Fe3TlTe3 in P63/m, +2% uniaxial strain along [0001] by r2SCAN → calculated band gap 0.0 eV
YSc2InN4 in I4/mmm, +2.25% uniaxial strain along [100] by HSE03 → calculated band gap 1.5 eV
ordered Sn0.125Ge0.875Se0.625Te0.375 in Pm by LDA → calculated band gap 0.3 eV
ordered Ga0.75Al0.25N in P-43m by optB88-vdW → calculated band gap 2.4 eV; vs lab value: Ga0.75Al0.25N (alloy): optical gap = 4.2 eV (film, nanostructure, 10 K, approximate absorption edge, waveguide layer in GaN quantum dot heterostructure, photoluminescence excitation)